We ran r2SCAN on CuAgCl6 (R-3) and found that its D_calc is 3.566 g/cm^3, its average nearest-neighbour interatomic distance is 2.346 Å, its lattice parameter a is 6.165 Å, its cell length c is 16.30 Å and its average Cl-site bond length (2 nearest neighbors) is 2.399 Å.

When TiZnO3 (I4/mcm) is calculated with HSE06 (remark: doubtful), the mh* (harmonic average over directions) is 0.648 m_0.

We ran HSE06 on anticotunnite Li2O (external pressure of 12 GPa) and found that its calculated minimum direct energy gap is 8.773 eV and its mh* (harmonic average over directions) is 1.403 m_0.

When Cd2SeTe (P4/nmm) is calculated with r2SCAN, the cell volume per atom is 26 A^3/atom.

When ZnHg2PbS4 (R3m) is calculated with mBEEF (remark: doubtful: it includes the strain energy of another functional's geometry), the formation energy per atom is -0.4 eV per atom.

We ran WC on CoPbNaH6 (F-43m) and found that its formation energy per atom is -0.1 eV per atom.

When VCsCl6 (C2/m) is calculated with MS-B86bl (remark: doubtful: it relaxed to a cell whose proportions differ from the given one's by over 8%), the calculated bandgap is 1.3 eV.

When LiHfIrGe (F-43m) is calculated with PBEsol, the cell volume per atom is 15 A^3/atom.